{"formula": "Mg2CdHgTe4", "sg": "I-4, #82", "case": "+3% biaxial strain in the (001) plane, other dimensions held", "xc": "TASK", "hole effective mass mh* harmonically averaged over directions [mₑ]": 0.438}
{"formula": "LaYAl2O6", "sg": "Imm2, #44", "case": "at 12 GPa", "xc": "rev-vdW-DF2", "remark": "doubtful", "hole effective mass mh* harmonically averaged over directions [mₑ]": 1.028}
{"formula": "Mg2AuInS4", "sg": "I-42m", "case": "+1% biaxial strain in the (001) plane", "xc": "DFT-PBEsol", "hole effective mass mh* harmonically averaged over directions [mₑ]": 0.440, "strain energy per atom [meV atom⁻¹]": 0.706, "average in-plane normal stress (+ tensile, − compressive) [GPa]": 0.505}
{"formula": "SrPb2SnTe3S", "sg": "Pm, #6", "case": "on the lattice of CaPb2SnTe3S", "xc": "DFT-r2SCAN", "hole effective mass mh* harmonically averaged over directions [mₑ]": 0.131}
{"formula": "K2Cd2STeSe", "sg": "Cm, #8", "case": "-0.75% biaxial strain in the (001) plane", "xc": "DFT-r2SCAN", "remark": "doubtful", "hole effective mass mh* harmonically averaged over directions [mₑ]": 0.561}
{"formula": "CsTiSe2", "sg": "C2/c", "case": "-3% biaxial strain in the (100) plane, other dimensions held", "xc": "DFT-HSE06", "remark": "doubtful", "hole effective mass mh* harmonically averaged over directions [mₑ]": 4.335}
{"formula": "C2N2Te2", "sg": "P212121, #19", "case": "at 2 GPa", "xc": "r2SCAN+D3(BJ)", "remark": "doubtful: two programs disagree under rev-vdW-DF2", "hole effective mass mh* harmonically averaged over directions [mₑ]": 2.372}
{"formula": "BaSrLaTaO6", "sg": "Cm, #8", "xc": "vdW-DF-C09", "remark": "doubtful", "hole effective mass mh* harmonically averaged over directions [mₑ]": 3.247}
{"formula": "Sr3AsClBr2", "sg": "P4/mmm, #123", "case": "+1% biaxial strain in the (001) plane", "xc": "DFT-PBEsol", "hole effective mass mh* harmonically averaged over directions [mₑ]": 0.354, "strain energy per atom [meV atom⁻¹]": 1.829, "average in-plane normal stress (+ tensile, − compressive) [GPa]": 0.838}
{"formula": "BeZn6Se7", "sg": "R3m, #160", "xc": "DFT-r2SCAN", "hole effective mass mh* harmonically averaged over directions [mₑ]": 0.340, "arithmetic mean of the Voigt and Reuss shear moduli [GPa]": 31.71, "E_VRH [GPa]": 82.15, "stiffness matrix element C11 [GPa]": 114.5, "stiffness matrix element C12 [GPa]": 45.47}
{"formula": "Zn2SnSiP4", "sg": "I-4, #82", "xc": "DFT-PBEsol", "hole effective mass mh* harmonically averaged over directions [mₑ]": 0.223, "arithmetic mean of the Voigt and Reuss shear moduli [GPa]": 46.40, "E_VRH [GPa]": 117.0, "stiffness matrix element C11 [GPa]": 124.2, "stiffness matrix element C12 [GPa]": 59.00}
{"formula": "Cu2HgSiS4", "sg": "I-42m, #121", "xc": "DFT-r2SCAN", "hole effective mass mh* harmonically averaged over directions [mₑ]": 0.464}
{"formula": "MgZnSe2", "sg": "P3m1", "xc": "PBEsol+D3", "hole effective mass mh* harmonically averaged over directions [mₑ]": 0.368, "arithmetic mean of the Voigt and Reuss shear moduli [GPa]": 14.91, "E_VRH [GPa]": 41.46, "stiffness matrix element C11 [GPa]": 83.66, "stiffness matrix element C12 [GPa]": 55.46}
{"formula": "KSrBi", "sg": "P4/nmm, #129", "xc": "LAK", "remark": "doubtful", "hole effective mass mh* harmonically averaged over directions [mₑ]": 1.381}
{"formula": "PbCd3Te4", "sg": "R3m", "xc": "LAK", "hole effective mass mh* harmonically averaged over directions [mₑ]": 0.620}
{"formula": "K2CdTiO4", "sg": "I-4", "case": "+2.25% shear strain between [001] and [110]", "xc": "DFT-PBEsol", "remark": "doubtful", "hole effective mass mh* harmonically averaged over directions [mₑ]": 5.522}